Computed values

At the vdW-DF-C09 level, a neutral Zr-on-Li antisite (site 2 of 2) in Rb2Li2ZrTe4 (C2) (36-atom cell, from the pure elements) (remark: doubtful: it includes the strain energy of another functional's geometry) shows a formation energy E$_f$ of 1.6 eV. According to HSE06+D3(BJ), the Ca$_{i}$ (q = 0) defect in CaBiBS$_4$ (P$\bar{1}$) (28-site supercell, all Δμ = 0 relative to the elemental phases) (remark: doubtful: it includes the strain energy of another functional's geometry) has a formation energy E$_f$ of -2.2 eV. According to PBEsol, the S$_{i}$ (q = 0) defect in Cd$_6$SSe$_2$Te$_3$ (P$\bar{4}$m2) (24-site supercell, all Δμ = 0 relative to the elemental phases) has a formation energy E$_f$ of 1.0 eV. At the r2SCAN level, the V$_{Ga}$ (q = 0) defect (site 2 of 3) in Ga$_3$Al$_2$N$_2$P$_3$ (Cm) (30-site supercell, all Δμ = 0 relative to the elemental phases) shows a formation energy E$_f$ of 4.6 eV. At the PET-OMat-S (machine-learned potential) level, the Pt$_{Ni}$ (q = 0) defect (next to 4 Fe, 2 Ni, 2 Pd and 4 Pt) in Fe$_3$Pt$_4$PdNi$_4$ (Pm) (24-site supercell, all Δμ = 0 relative to the elemental phases) shows a formation energy E$_f$ of 0.0 eV. According to PBEsol, the V$_{Ga}$ (q = 0) defect (4-fold site) in La$_2$Rh$_4$ZnGa$_3$ (P$\bar{4}$m2) (30-site supercell, all Δμ = 0 relative to the elemental phases) has a formation energy E$_f$ of 2.1 eV. At the HSE06 level, the Vac$_{V}$ (q = 0) defect in a sheet of VPO$_5$ (28-site supercell, all Δμ = 0 relative to the elemental phases) shows a formation energy E$_f$ of 13.5 eV. At the r2SCAN level, the Sr$_{Mg}$ (q = 0) defect in BaSrMg$_2$Si$_2$ (P4mm) (24-site supercell, all Δμ = 0 relative to the elemental phases) shows a formation energy E$_f$ of 1.1 eV. At the LAK level, a neutral Ar interstitial in CaAlAsO (P63mc) (32-atom cell, from the pure elements) (remark: doubtful: it includes the strain energy of another functional's geometry) shows a formation energy E$_f$ of 4.2 eV. At the MACE-MPA-0 (machine-learned potential) level, the V$_{Sn}$ (q = 0) defect (site 1 of 2) in SrCaSn$_2$Te$_4$ (P2/m) (32-site supercell, all Δμ = 0 relative to the elemental phases) shows a formation energy E$_f$ of 0.7 eV. At the PET-OMat-S (machine-learned potential) level, the Cu$_{Ti}$ (q = 0) defect in TiPtAuCu (I$\bar{4}$m2) (32-site supercell, all Δμ = 0 relative to the elemental phases) shows a formation energy E$_f$ of 1.4 eV. According to r2SCAN, the V$_{Ta}$ (q = 0) defect in TaNb$_6$Pd (I4/mmm) (32-site supercell, all Δμ = 0 relative to the elemental phases) has a formation energy E$_f$ of 2.2 eV. According to r2SCAN, the Vac$_{Se}$ (q = 0) defect (site 3 of 4) in MoVS$_2$Se$_2$ (Pm) (24-site supercell, all Δμ = 0 relative to the elemental phases) (remark: doubtful: it includes the strain energy of another functional's geometry) has a formation energy E$_f$ of 1.9 eV. According to r2SCAN, a neutral Sr-on-La antisite (site 3 of 3) in SrLa3Ti4O12 (Pmm2) (40-atom cell, from the pure elements) has a formation energy E$_f$ of -0.1 eV. According to r²SCAN+SOC, the S$_{i}$ (q = 0) defect in Hg$_2$Zn$_2$S$_3$Se (Cm) (32-site supercell, all Δμ = 0 relative to the elemental phases) (remark: doubtful: it includes the strain energy of another functional's geometry) has a formation energy E$_f$ of 1.6 eV. According to PET-OMAD-S (machine-learned potential), a neutral Cd vacancy in Cd2SSe (I41/amd) (32-atom cell, from the pure elements) has a formation energy E$_f$ of 2.1 eV. At the SevenNet-0 (machine-learned potential) level, the V$_{Ag}$ (q = 0) defect (site 2 of 3) in PtAg$_5$ (P4/mmm) (24-atom simulation cell, Pt-rich chemical potentials) shows a formation energy E$_f$ of 0.7 eV. According to LDA, the Cu$_{i}$ (q = 0) defect in Mg$_3$ZnO$_4$ (Imm2) (32-site supercell, all Δμ = 0 relative to the elemental phases) (remark: doubtful: it includes the strain energy of another functional's geometry) has a formation energy E$_f$ of 4.6 eV. At the r²SCAN+D3(BJ) level, the Sr$_{La}$ (q = 0) defect (site 1 of 2) in SrLa$_2$ZrO$_6$ (R3) (70-site supercell, all Δμ = 0 relative to the elemental phases) (remark: doubtful: it includes the strain energy of another functional's geometry) shows a formation energy E$_f$ of 4.0 eV. At the r²SCAN+SOC level, a neutral Ga vacancy in La2Ga2Sn (P4/mbm) (30-atom cell, from the pure elements) (remark: doubtful: it includes the strain energy of another functional's geometry) shows a formation energy E$_f$ of 1.2 eV. According to PET-MAD-S 1.6 (machine-learned potential), a neutral Sn-on-S antisite in RaAg2SnS4 (I222) (32-atom cell, from the pure elements) has a formation energy E$_f$ of 3.1 eV. At the HSE06 level, the Sc$_{Ir}$ (q = 0) defect (site 1 of 3) in Sc$_6$Ir$_5$Pt (Cmmm) (36-site supercell, all Δμ = 0 relative to the elemental phases) (remark: doubtful: it includes the strain energy of another functional's geometry) shows a formation energy E$_f$ of 3.1 eV. At the LDA level, the Br$_{I}$ (q = 0) defect in Cu$_2$HgBr$_3$I (Cm) (35-site supercell, all Δμ = 0 relative to the elemental phases) (remark: doubtful: it includes the strain energy of another functional's geometry) shows a formation energy E$_f$ of 0.0 eV. According to r2SCAN, the V$_{Pd}$ (q = 0) defect (site 1 of 4) in MgTi$_2$Pd$_9$ (P4/mmm) (48-site supercell, all Δμ = 0 relative to the elemental phases) has a formation energy E$_f$ of 1.6 eV.